Simulation summary

Mg$_{3}$ZnSTe$_{3}$ in Pmm2, No. 25 by SCAN (remark: doubtful: it includes the strain energy of another functional's geometry) => formation energy referenced to the Pmm2 phases of Mg$_{4}$STe$_{3}$ and Zn$_{4}$STe$_{3}$ -15.54 meV per atom
MgZn3STe3 in Pmm2 by SCAN (remark: doubtful: it includes the strain energy of another functional's geometry) => formation energy referenced to the Pmm2 phases of Mg$_{4}$STe$_{3}$ and Zn$_{4}$STe$_{3}$ -20.78 meV per atom
Mg$_{2}$Zn$_{2}$STe$_{3}$ in Pmm2, No. 25 by HSE06 (remark: doubtful: it includes the strain energy of another functional's geometry) => formation energy referenced to the Pmm2 phases of Mg$_{4}$STe$_{3}$ and Zn$_{4}$STe$_{3}$ 14.44 meV per atom